Formula, Space group, Case, Theory, Result
Ti5Se4, I4/m, "Ru substituting for Ti (7-fold site), 1 in 15", GGA-PBEsol, DOS within ~0.4 eV of EF 0.679 states/eV per atom
CsNaCd2Sb2, P-3m1, "Bi_{Sb} defect, 1 in 8", r²SCAN, DOS within ~0.4 eV of EF 0.096 states/eV per atom
La6RuIr2Rh, R3, "neutral Rh interstitial, 30-atom cell", r²SCAN, DOS within ~0.4 eV of EF 0.499 states/eV per atom
CeFe2P2, I4/mmm, "Li substituting for Ce, 1 in 5", r²SCAN, DOS within ~0.4 eV of EF 1.026 states/eV per atom
MoMn2Si, C2/m, -, BEEF-vdW, DOS within ~0.4 eV of EF 0.640 states/eV per atom
Fe2Pd6Au, Fmmm, -, GGA-PBEsol, DOS within ~0.4 eV of EF 0.825 states/eV per atom; degree of spin polarisation around EF -45.85 %; largest on-site spin moment 3.214 Bohr magnetons
HfTiNi2Ge4, P4mm, "Ta_{Hf} defect, 1 in 4", GAM, DOS within ~0.4 eV of EF 0.673 states/eV per atom
Hf9Zr3N5F, P-1, close pair, optB88-vdW, DOS within ~0.4 eV of EF 0.607 states/eV per atom